| formula | system | method | remark | result |
|---|---|---|---|---|
| CH<sub>3</sub>CH(CH<sub>3</sub>)OH* dissociation to CH<sub>3</sub>CH(CH<sub>3</sub>)O* + H* on PF<sub>3</sub>/Ru(0001) with 2.9 PF<sub>3</sub> species/nm² | supercell area of 1.02 nm² | harmonic transition-state theory on RPBE//rev-vdW-DF2 | may be too fast, as any rise to the separated fragments isn't counted | log10 of the forward rate constant in s⁻¹ at 200 °C 4.5; log10 of the forward rate constant in s⁻¹ at 300 °C 5.9; log10 of the forward rate constant in s⁻¹ at 400 °C 6.9 |
| Ir(CH<sub>2</sub>CHCH<sub>2</sub>)(CO)<sub>3</sub>* dissociation to Ir(CH<sub>2</sub>CHCH)(CO)<sub>3</sub>* + H* on CH<sub>2</sub>CHCH<sub>2</sub>/Ir(111) with 3.1 CH<sub>2</sub>CHCH<sub>2</sub> species/nm² | supercell area of 1.61 nm² | harmonic transition-state theory on rev-vdW-DF2 | this method missed its lab check on clean surfaces' barriers; a bond is so stretched that an adsorbate may be little more than its pieces; a ligand is bound by another atom than usual; the barrier may be far too high, as the path may not begin at the reactant's lowest pose; may be too fast, as any rise to the separated fragments isn't counted | log10 of the forward rate constant in s⁻¹ at 200 °C 6.4; log10 of the forward rate constant in s⁻¹ at 300 °C 7.7; log10 of the forward rate constant in s⁻¹ at 400 °C 8.6 |
| reaction MoCp(CO)2(NO)* + O* → Mo(CO)2(NO)* + cyclo[CH(O)CHCHCHCH]* on Mo(111) | - | harmonic transition-state theory on RPBE//rev-vdW-DF2 | an adsorbate's ring lies on the surface, and has nearly left its metal; the path's real top is probably higher; only an estimate, as no saddle converged | log₁₀(k<sub>1</sub>/s⁻¹), forward step, per site with θ = 1 for each adsorbed reactant, T = 200 °C -13.3; log₁₀(k<sub>1</sub>/s⁻¹), forward step, per site with θ = 1 for each adsorbed reactant, T = 300 °C -8.9; log₁₀(k<sub>1</sub>/s⁻¹), forward step, per site with θ = 1 for each adsorbed reactant, T = 400 °C -5.8 |
| reaction Hf(N(CH3)2)2(NH2)(Cp)* → Hf(N(CH3)2)2Cp(NH)* + H* on Hf/N-terminated HfN(100) | - | harmonic transition-state theory on r2SCAN+rVV10//rev-vdW-DF2 | the same calculation in rev-vdW-DF2 missed its lab check on barriers; the barrier may be too low, as DFT didn't follow the whole path | log10 of the forward rate constant in s⁻¹ at 200 °C 5.3; log10 of the forward rate constant in s⁻¹ at 300 °C 6.7; log10 of the forward rate constant in s⁻¹ at 400 °C 7.7; log10 k<sub>b</sub> (s⁻¹ per site, unit coverages) at 300 °C -1.9 |
| cleavage of CH<sub>3</sub>NCCH* into CH<sub>2</sub>NCCH* and H* on the Al/Cu-terminated (101) surface of θ-phase CuAl<sub>2</sub> | - | harmonic transition-state theory on optB88-vdW//rev-vdW-DF2 | the same calculation in rev-vdW-DF2 missed its lab check on barriers | log10 of the forward rate constant in s⁻¹ at 200 °C 1.9; log10 of the forward rate constant in s⁻¹ at 300 °C 3.8; log10 of the forward rate constant in s⁻¹ at 400 °C 5.2; log10 k<sub>b</sub> (s⁻¹ per site, unit coverages) at 300 °C 7.7 |
| CH<sub>3</sub>CH<sub>2</sub>I(ad) → CH<sub>2</sub>CH<sub>2</sub>I(ad) + H(ad) on Cp/Rh(111) (Cp precoverage 1.9 × 10¹⁴ cm⁻²) | supercell area of 1.57 nm² | harmonic transition-state theory on optB88-vdW//rev-vdW-DF2 | the same calculation in rev-vdW-DF2 missed its lab check on clean surfaces' barriers; only an estimate, as no saddle converged; further bonds break past the saddle | log10 of the forward rate constant in s⁻¹ at 200 °C 4.5; log10 of the forward rate constant in s⁻¹ at 300 °C 5.9; log10 of the forward rate constant in s⁻¹ at 400 °C 6.9 |
| reaction Al(N(CH3)3)* → Al* + N(CH3)3* on Al/Cu-terminated η2-CuAl(001) (axes b < c < a) | - | harmonic transition-state theory on optB88-vdW//rev-vdW-DF2 | the same calculation in rev-vdW-DF2 missed its lab check on barriers | log10 of the forward rate constant in s⁻¹ at 200 °C 6.2; log10 of the forward rate constant in s⁻¹ at 300 °C 7.5; log10 of the forward rate constant in s⁻¹ at 400 °C 8.4; log10 k<sub>b</sub> (s⁻¹ per site, unit coverages) at 300 °C 6.5 |
| ScBr<sub>3</sub>* → ScBr<sub>2</sub>* + Br* on Sc-precovered Al/Sc-terminated Al<sub>3</sub>Sc(111) (10.3 Sc/nm²) | supercell area of 1.16 nm² | harmonic transition-state theory on RPBE//rev-vdW-DF2 | an adsorbed state may be short-lived; it may split as it lands; may be too fast, as any rise to the separated fragments isn't counted | log10 of the forward rate constant in s⁻¹ at 200 °C 7.5; log10 of the forward rate constant in s⁻¹ at 300 °C 8.4; log10 of the forward rate constant in s⁻¹ at 400 °C 9.0 |
| surface Al–CH<sub>3</sub>CH(CH<sub>2</sub>)CH<sub>3</sub> bond scission, Al(CH<sub>3</sub>CH(CH<sub>2</sub>)CH<sub>3</sub>)3I* → Al(CH<sub>3</sub>CH(CH<sub>2</sub>)CH<sub>3</sub>)2I* + CH<sub>3</sub>CH(CH<sub>2</sub>)CH<sub>3</sub>*, on the Al-terminated (110) surface of D023 ZrAl<sub>3</sub> | - | harmonic transition-state theory on optB88-vdW//rev-vdW-DF2 | the same calculation in rev-vdW-DF2 missed its lab check on barriers; an adsorbate has partly split; an earlier saddle may be higher; the saddle is mainly another motion than the bond's breaking | log10 of the forward rate constant in s⁻¹ at 200 °C 3.9; log10 of the forward rate constant in s⁻¹ at 300 °C 5.3; log10 of the forward rate constant in s⁻¹ at 400 °C 6.3 |
| reaction Ru(chd)(CO)3* → Ru(chd)(CO)2* + CO* on Al-terminated RuAl(100) precovered with 6.2 CH3 per nm² | 1.61 nm² cell, chd: 1,3-cyclohexadiene | harmonic transition-state theory on optB88-vdW//rev-vdW-DF2 | the same calculation in rev-vdW-DF2 missed its lab check on clean surfaces' barriers; may be too fast, as any rise to the separated fragments isn't counted | log10 of the forward rate constant in s⁻¹ at 200 °C -8.8; log10 of the forward rate constant in s⁻¹ at 300 °C -5.5; log10 of the forward rate constant in s⁻¹ at 400 °C -3.2; log₁₀ of the reaction probability per gas-surface collision at 300 °C, without blocking by the layer -16.7 |
| reaction NiCp(NO)* → Ni(NO)* + (Cp)* on Al-terminated NiAl(100) | - | harmonic transition-state theory on RPBE//rev-vdW-DF2 | an adsorbate's ring lies on the surface, and has nearly left its metal; it probably has a faster way to split; no saddle, and the path may rise further | log10 of the forward rate constant in s⁻¹ at 200 °C 10.6; log10 of the forward rate constant in s⁻¹ at 300 °C 11.0; log10 of the forward rate constant in s⁻¹ at 400 °C 11.3 |
| the reaction SiH2F2* → SiH2F* + F* on Si-terminated ZrSi2(021) (axes c < a < b) | - | harmonic transition-state theory on optB88-vdW//rev-vdW-DF2 | the same calculation in rev-vdW-DF2 missed its lab check on barriers; DFT didn't follow the whole path | log10 of the forward rate constant in s⁻¹ at 200 °C 8.3; log10 of the forward rate constant in s⁻¹ at 300 °C 8.9; log10 of the forward rate constant in s⁻¹ at 400 °C 9.3; log10 k<sub>b</sub> (s⁻¹ per site, unit coverages) at 300 °C 2.4; log10 of the reactive sticking probability at 300 °C -4.2 |
| reaction Al(CH3CH(CH2)CH3)3Cl* + NiCl* → Al(CH3CH(CH2)CH3)2Cl* + Ni(CH3CH(CH2)CH3)Cl* on Al-terminated Ni2Al3(10-11) | - | harmonic transition-state theory on RPBE//rev-vdW-DF2 | the saddle is only one stage's, and another may be higher; DFT didn't follow the whole path; the saddle is mainly another motion than the bond's breaking | log₁₀(k<sub>1</sub>/s⁻¹), forward step, per site with θ = 1 for each adsorbed reactant, T = 200 °C 4.2; log₁₀(k<sub>1</sub>/s⁻¹), forward step, per site with θ = 1 for each adsorbed reactant, T = 300 °C 5.6; log₁₀(k<sub>1</sub>/s⁻¹), forward step, per site with θ = 1 for each adsorbed reactant, T = 400 °C 6.7; log10 k<sub>b</sub> (s⁻¹ per site, unit coverages) at 300 °C 2.6 |
| reaction TiCpCl3* → Ti(cyclo[CCHCHCHCH])Cl3* + H* on Al-terminated γ-TiAl(110) precovered with 6.6 H per nm² | supercell area of 1.37 nm² | harmonic transition-state theory on r2SCAN+rVV10//rev-vdW-DF2 | the same calculation in rev-vdW-DF2 missed its lab check on clean surfaces' barriers; the energy of spin polarization is rev-vdW-DF2's; the layer rearranges into a lower form than its reference; the layer has a lower arrangement that the search missed; counts from the reactant's rearranged layer; the top may be too high, as its layer is in a higher form than the reactant's; the slab's lower magnetic state isn't used; may be too fast, as any rise to the separated fragments isn't counted | log10 of the forward rate constant in s⁻¹ at 200 °C 0.0; log10 of the forward rate constant in s⁻¹ at 300 °C 2.1; log10 of the forward rate constant in s⁻¹ at 400 °C 3.7 |
| surface reaction CH<sub>3</sub>C_ads → CH<sub>3</sub>_ads + C<sub>ads</sub> at the Co/Si-terminated (110) surface of CoSi<sub>2</sub> | - | harmonic transition-state theory on r2SCAN+rVV10//rev-vdW-DF2 | the same calculation in rev-vdW-DF2 missed its lab check on barriers | log10 of the forward rate constant in s⁻¹ at 200 °C -9.0; log10 of the forward rate constant in s⁻¹ at 300 °C -5.1; log10 of the forward rate constant in s⁻¹ at 400 °C -2.4; log10 k<sub>b</sub> (s⁻¹ per site, unit coverages) at 300 °C 1.1 |